Computed values

We ran PBEsol on an aluminum dopant on a magnesium site in CaMg4Pd2 [P4_2/mnm, No. 136] (1/16 substitution) and found that its average DOS within approximately ±0.4 eV of the Fermi level is 0.424 states/eV per atom. When the (001) surface plane of elemental rubidium (Rb) [I4/mmm, No. 139] (10.7 Å thin film) is calculated with HISS (remark: doubtful: it includes the strain energy of another functional's geometry), the surface energy γ is 0.09 J/m^2. When Ti2W [P2_1/m, No. 11] is calculated with r2SCAN, the average DOS within approximately ±0.2 eV of the Fermi level is 1.300 states/eV per atom. When a neutral vacant indium site (site 5 of 5) in In5Al3PSb7 [Pm, No. 6] (32-atom simulation cell, with respect to the elemental phases) is calculated with PET-OMAD-S+D3(BJ) (machine-learned potential), the ΔEf is 1.71 eV. When the (11-20) surface plane of chromium dinitride (CrN2) [P-6m2, No. 187] (6.7 Å thin film) is calculated with r2SCAN+rVV10 (remark: doubtful), the maximum atom-resolved spin moment is 2.448 μ_B. When ThCd2 (10-11) [P6/mmm, No. 191] (13.3 Å thin film) is calculated with PBEsol, the surface energy γ is 1.09 J/m^2. When a chlorine dopant on a fluorine site (site 1 of 3) in Cs3YF6 [P-1, No. 2] (1/18 substitution) is calculated with DD-r2SCANH, the computed maximum bandgap in the neighbourhood of the Fermi energy is 9.945 eV and the computed E_gap (HOMO-LUMO) is 9.945 eV. When Mg2Cd3S4Se (010) [Imm2, No. 44] (8.2 Å thin film) is calculated with HSE06, the surface energy γ is 0.45 J/m^2. When a neutral Pd-on-Ti antisite (site 1 of 2) in Ti2PdSi2 [C2/m] (30-atom cell, from the pure elements) is calculated with r2SCAN, the ΔEf is 0.88 eV. When a neutral vacant iridium site in IrPt3Ge4 [Pm, No. 6] (32-atom simulation cell, with respect to the elemental phases) is calculated with r2SCAN+D3(BJ)-ATM+SOC (remark: doubtful: it includes the strain energy of another functional's geometry), the ΔEf is 1.04 eV. We ran PBEsol on VAu3 [P4/nmm, No. 129] and found that its mean atomic volume is 16.1 Å3/atom. When Pd4Ag2Au [C2, No. 5] is calculated with r2SCAN, the computed energy band gap is 0.00 eV. We ran LDA on LaYNiCu (110) [F-43m, No. 216] (9.8 Å thin film) (remark: doubtful: it includes the strain energy of another functional's geometry) and found that its surface energy γ is 0.94 J/m^2. We ran r2SCAN+SOC on RuCu3Al8 [Pm-3m, No. 221] and found that its average DOS within approximately ±0.4 eV of the Fermi level is 0.400 states/eV per atom. We ran r2SCAN+D3(BJ) on Mo4Se6TeS [P1, No. 1] and found that its ΔHf is -0.61 eV atom⁻¹. When Ti3MoC4 (11-20) [R-3m, No. 166] (7.6 Å thin film) is calculated with HSE06, the computed energy band gap is 0.00 eV.